Computed values

With r2SCAN, we obtain for PdPtCl6 (space group R-3) a density of states within about 0.2 eV of the Fermi level of 0.881 states/eV per atom.

With PBEsol, we obtain for Ni2AuCu (space group Cmmm, #65) a density of states within about 0.2 eV of the Fermi level of 1.213 states/eV per atom, a spin polarisation near the Fermi level of -43.90 %, a shear modulus (Hill average) of 68.62 GPa, a Young's modulus (Hill average) of 184.4 GPa, a largest spin moment on one atom of 0.258 μB and a Drude plasma energy (mean over directions) of 5.546 eV.

Calculations on LiZr3 (space group P6_3/mmc, #194) with r2SCAN+SOC (remark: doubtful: the average over energy may be far from the value at the Fermi level itself, and can even change the other way) yield a density of states within about 0.2 eV of the Fermi level of 1.218 states/eV per atom.

With LAK, we obtain for A15 Zr3Sn (space group Pm-3n, #223) a density of states within about 0.2 eV of the Fermi level of 1.334 states/eV per atom.

Calculations on RuCuAl (space group P-3m1, #164) with HSE12 yield a density of states within about 0.2 eV of the Fermi level of 0.391 states/eV per atom.

With PBEsol+SOC, we obtain for LaFe2 (space group Fd-3m) a density of states within about 0.2 eV of the Fermi level of 1.123 states/eV per atom, a largest spin moment on one atom of 1.895 μB and a largest orbital moment on one atom, in size of 0.049 μB.

Calculations on YZrZn4 (space group F-43m, #216) (on the lattice of YZrAl4) with HSE06 yield a density of states within about 0.2 eV of the Fermi level of 1.001 states/eV per atom.

Calculations on Au2Ge2BiSb (space group Pm) with HSE06 (remark: doubtful: it relaxed to a cell whose proportions differ from the given one's by over 8%) yield a density of states within about 0.2 eV of the Fermi level of 0.397 states/eV per atom.

Calculations on Au2Cu2SnSb (space group I4mm, #107) with LDA yield a density of states within about 0.2 eV of the Fermi level of 0.312 states/eV per atom.

Calculations on ordered NbAs0.25P0.75 (space group C2, #5) (+1.5% biaxial strain in the (001) plane) with r2SCAN yield a density of states within about 0.2 eV of the Fermi level of 0.120 states/eV per atom, an energy relative to the unstrained cell of 9.418 meV/atom and a mean in-plane stress, positive in tension of 5.921 GPa.

With r2SCAN, we obtain for NbTa2W3 (space group Cmm2, #35) a density of states within about 0.2 eV of the Fermi level of 0.720 states/eV per atom, a Drude plasma energy (mean over directions) of 6.722 eV and a resistivity times mean free path, ρλ (mean over directions) of 7.580 10⁻¹⁶ Ω m².

Calculations on ZrHfSe2Te2 (space group P2/m) with rev-vdW-DF2 yield a density of states within about 0.2 eV of the Fermi level of 0.161 states/eV per atom.

With r2SCAN, we obtain for ScSe (space group P-6m2) a density of states within about 0.2 eV of the Fermi level of 1.381 states/eV per atom, a mean Fermi velocity of 2.294 10⁵ m/s, a shear modulus (Hill average) of 57.70 GPa, a Young's modulus (Hill average) of 141.7 GPa, an elastic constant C11 of 140.8 GPa and an elastic constant C12 of 52.10 GPa.

With optB86b-vdW, we obtain for Y2Al (space group I4/mcm, #140) (on the lattice of Y2Ga) a density of states within about 0.2 eV of the Fermi level of 1.490 states/eV per atom.

With LDA, we obtain for HfTiAu2 (space group P4mm) (-2.25% biaxial strain in the (001) plane) a density of states within about 0.2 eV of the Fermi level of 0.521 states/eV per atom, a mean Fermi velocity of 4.517 10⁵ m/s, an energy relative to the unstrained cell of 10.78 meV/atom and a mean in-plane stress, positive in tension of -4.534 GPa.

Calculations on Ru2InSn (space group P4/mmm, #123) with PBEsol yield a density of states within about 0.2 eV of the Fermi level of 0.508 states/eV per atom, a shear modulus (Hill average) of 90.54 GPa, a Young's modulus (Hill average) of 234.6 GPa, an elastic constant C11 of 316.1 GPa, an elastic constant C12 of 123.4 GPa and an elastic constant C13 of 134.5 GPa.

With TM, we obtain for BaPdCuGa (space group R3m, #160) (+3% biaxial strain in the (0001) plane) a density of states within about 0.2 eV of the Fermi level of 0.616 states/eV per atom, a mean Fermi velocity of 4.916 10⁵ m/s, an energy relative to the unstrained cell of 18.88 meV/atom and a mean in-plane stress, positive in tension of 4.582 GPa.

Calculations on Sr2PtZnN (space group P4/mmm) with rev-vdW-DF2 yield a density of states within about 0.2 eV of the Fermi level of 0.651 states/eV per atom.

With N12-SX, we obtain for Zr2MgAl (space group Cmmm) (on the lattice of Zr2ZnAl) a density of states within about 0.2 eV of the Fermi level of 0.512 states/eV per atom.

With WC, we obtain for SrCo2O3 (space group Cmmm, #65) a density of states within about 0.2 eV of the Fermi level of 0.942 states/eV per atom and a spin polarisation near the Fermi level of -73.07 %.

With LDA, we obtain for CuNi2Al3 (space group P4/mmm, #123) a density of states within about 0.2 eV of the Fermi level of 0.314 states/eV per atom.

Calculations on NbPt2SSe5 (space group P3m1, #156) with LDA yield a density of states within about 0.2 eV of the Fermi level of 0.302 states/eV per atom.

With HSE06, we obtain for TiAg3 (space group P6_3/mmc, #194) a density of states within about 0.2 eV of the Fermi level of 0.441 states/eV per atom, a spin polarisation near the Fermi level of 10.69 % and a largest spin moment on one atom of 1.565 μB.

Calculations on InGaB2As4 (space group Amm2, #38) (on the lattice of InGaB2P4) with PBEsol yield a density of states within about 0.2 eV of the Fermi level of 0.048 states/eV per atom.